r2SCAN meta-GGA predicts that SrCu2O2 in I41/amd (remark: doubtful: the result may have an error that comes from the set-up or the analysis) has an effective mass of electrons of 0.53 m_0.
DFT-LDA gives Nb2MoO8 in C2/m a DOS near E_F (about ±0.4 eV) of 0.173 states/eV per atom.
MS2 gives CoAl in R-3m a total magnetic moment per atom of 0.7 Bohr magnetons per atom.
r2SCAN meta-GGA predicts that Ru3AlCo3 in R3m (uniaxial strain ∥ [0001]: -2.4%) (remark: not the ground state; doubtful) has an energy relative to the unstrained structure of 8.947 meV atom⁻¹ and a uniaxial stress (+ tensile, − compressive) of -8.738 GPa.
MACE-MPA-0 (machine-learned potential) gives Ag3Sn in Imm2 a structural energy difference relative to the Pmmn form of 32.73 meV atom⁻¹.
DFT (PBEsol) predicts that HfO2 in P3121 has an effective mass of electrons of 0.62 m_0.
HSE06 hybrid DFT predicts that BaHfP2 in R-3m has a formation energy per atom of -1.3 eV atom⁻¹.
PET-OMat-S (machine-learned potential) gives Y2Ir2Co in Immm (pressurized to 15 GPa) a volume per atom of 18 Å³/atom.
r2SCAN meta-GGA gives V2WC2 in Cmc21 (remark: doubtful: two programs disagree under PBEsol) an optical reflectance for 589 nm light of 56.47 %, a k at 589 nm of 3.427 and a k at 193 nm of 2.349.
DFT-LDA predicts that Pb3SSe2 in P-3m1 (-1.5% biaxial strain parallel to (0001)) has a lowest zone-centre optic mode frequency (negative when imaginary) of -39.87 1/cm.
r²SCAN+D3(BJ) gives SbS2 in C2/m (initialized in the C2 phase) a density ρ of 4.332 g/cc, a nearest-neighbor distance averaged over all atoms of 2.332 angstrom, a lattice constant a of 15.28 angstrom, a unit cell dimension b of 3.903 angstrom, a c-axis length of 11.55 angstrom and an angle β between the conventional lattice vectors a and c of 124.2 deg.
WC gives NiWO4 in P2/c (uniaxial strain ∥ [010]: +1.5%) a total magnetic moment per atom of 0.3 Bohr magnetons per atom.
DFT-LDA predicts that Ge2Ga2Te5 in P-3m1 has a formation energy per atom of -0.1 eV atom⁻¹.
HISS predicts that Cr3Au5 in Cmmm (pressurized to 4 GPa) (remark: not the ground state) has a computed E_g of 0.0 eV.
HSE06+D3(BJ) gives C28H14Cl2N4 in P-1 (remark: doubtful: the k-mesh, or the interpolation on it, may be too coarse) a computed E_g of 0.2 eV.
HSE06+D3(BJ) predicts that C4H6I2N2Zn in Cmcm (pressurized to 2 GPa) has a computed minimum direct energy gap of 4.848 eV.